Formula, Space group, Functional, States at the Fermi level [per eV per atom]
Ti8Ta2Rh, C2/m, DFT-r2SCAN, 1.00
In8As, I4/mmm, DFT-r2SCAN, 0.45
La8CSe4S3, R-3m, r2SCAN+rVV10, 0.44
Cu2HfGe, Cmcm, DFT-r2SCAN, 0.31
LaNiO3, I4/mcm, r2SCAN+U, 0.12
ScV5Ru6, Cmmm, DFT-r2SCAN, 0.63
PtZnAl2, Cmcm, DFT-r2SCAN, 0.22
CaLa, Pmmn, DFT-r2SCAN, 0.84
SrFeGa4, Pmma, DFT-r2SCAN, 0.37
Ho4RhIn, F-43m, DFT-r2SCAN, 0.46
YPd6As4, P-6m2, DFT-r2SCAN, 0.40
ScZn2In, Amm2, DFT-r2SCAN, 0.35